Computed values

r²SCAN+D3(BJ) predicts that a neutral S vacancy (V_S) (3-fold site) in trigonal Au6 Cs4 S5 (P31m) (30-atom cell, from the pure elements) (remark: doubtful: it includes the strain energy of another functional's geometry) has a formation energy of 1.87 eV.

r²SCAN gives a neutral Se vacancy in sulvanite-type Cu3TaSe4 (P-43m) (32-atom cell, from the pure elements) a formation energy of 4.08 eV.

GGA-PBE gives a neutral Mo vacancy in 2H-MoTe2 (P63/mmc) (24-atom cell, Te-rich) (remark: doubtful: it includes the strain energy of another functional's geometry) a formation energy of 2.20 eV.

GGA-PBEsol predicts that a neutral In vacancy in a sheet of InGaS2 (36-atom cell, from the pure elements) has a formation energy of 2.69 eV.

GGA-PBEsol gives a neutral O vacancy (V_O) (site 4 of 8) in monoclinic Ge1 O16 Si6 Sn1 (C2) (24-atom cell, from the pure elements) a formation energy of 3.42 eV.

GGA-PBEsol predicts that a neutral Ga-on-In antisite (Ga_In) (next to 2 As and 2 P) in monoclinic As1 Ga4 In2 P5 (Pm) (24-atom cell, from the pure elements) has a formation energy of -0.48 eV.

MACE-MPA-0 (machine-learned potential) predicts that a neutral As-on-Ir antisite (As_Ir) in tetragonal As1 Ir1 Ni1 (P4/nmm) (24-atom cell, from the pure elements) has a formation energy of 0.67 eV.

SevenNet-0 (machine-learned potential) gives a neutral Si vacancy (V_Si) in orthorhombic nickel monosilicide (Pmmn) (32-atom cell, Ni-rich) (remark: doubtful: it relaxed to a cell whose proportions differ from the given one's by over 8%) a formation energy of 0.24 eV.

GGA-PBEsol predicts that a neutral F vacancy in CaF2 (Fm-3m) (24-atom cell, F-rich) (remark: doubtful: it includes the strain energy of another functional's geometry) has a formation energy of 6.57 eV.

DFT-LDA gives a neutral S vacancy (V_S) (site 1 of 8) in trigonal Mo1 Re1 S8 Sn2 (P3m1) (36-atom cell, from the pure elements) (remark: doubtful: it includes the strain energy of another functional's geometry) a formation energy of 1.11 eV.

GGA-PBE predicts that a neutral O vacancy (V_O) in cubic Hf1 O4 Zn2 (Fd3̄m) (28-atom cell, from the pure elements) has a formation energy of 5.11 eV.

GGA-PBEsol gives a neutral O vacancy (site 1 of 2) in MgZnO2 (Pmc21) (32-atom cell, from the pure elements) a formation energy of 4.78 eV.

PBE+D3(BJ) gives a neutral N vacancy (V_N) in cubic indium(III) nitride (F4̄3m) (32-atom cell, N-rich) (remark: doubtful: it includes the strain energy of another functional's geometry) a formation energy of 1.39 eV.

MACE-MPA-0 (machine-learned potential) gives a neutral O vacancy (next to 6 Mg) in Mg3ZnO4 (Pm-3m) (32-atom cell, from the pure elements) a formation energy of 7.46 eV.

GGA-PBEsol predicts that a neutral N vacancy (V_N) (next to 1 Al and 3 B) in trigonal Al1 B1 N2 (P3m1) (36-atom cell, from the pure elements) has a formation energy of 4.89 eV.

DFT-LDA predicts that a neutral Al vacancy (V_Al) in trigonal Al1 In1 N3 Sc1 (P3m1) (24-atom cell, from the pure elements) has a formation energy of 7.80 eV.

r²SCAN gives a neutral O self-interstitial (Oᵢ) in rhombohedral Al1 In1 O6 Zn3 (R3m) (33-atom cell, from the pure elements) a formation energy of 1.85 eV.

revTPSS gives a neutral Li interstitial (Liᵢ) in rhombohedral magnesium silicon arsenide (R3̄m) (52-atom cell, from the pure elements) (remark: doubtful: it includes the strain energy of another functional's geometry) a formation energy of -0.07 eV.

GGA-PBEsol predicts that a neutral Ge vacancy (V_Ge) in monoclinic C3 Ge1 Si3 Sn1 (Cm) (32-atom cell, from the pure elements) has a formation energy of 1.45 eV.

GGA-PBE predicts that a neutral W vacancy (V_W) in orthorhombic C1 N1 Ta1 W1 (Pmm2) (32-atom cell, from the pure elements) has a formation energy of 3.78 eV.

RPBE gives a neutral H interstitial (Hᵢ) in orthorhombic Ge1 Hf1 O8 Sn2 (Cmm2) (24-atom cell, from the pure elements) a formation energy of 0.48 eV.

PET-MAD-S 1.6 (machine-learned potential) predicts that a neutral Si vacancy (site 2 of 5) in W3GeSi5 (Cm) (27-atom cell, from the pure elements) has a formation energy of 1.81 eV.

GGA-PBEsol predicts that a neutral Li self-interstitial (Liᵢ) in B1 lithium chloride (54-atom cell, Li-rich) (remark: doubtful: it includes the strain energy of another functional's geometry) has a formation energy of 2.83 eV.

GGA-PBE gives a neutral W-on-Mo antisite (W_Mo) in trigonal Mo1 N4 Ta1 W2 (P3m1) (32-atom cell, from the pure elements) a formation energy of 0.22 eV.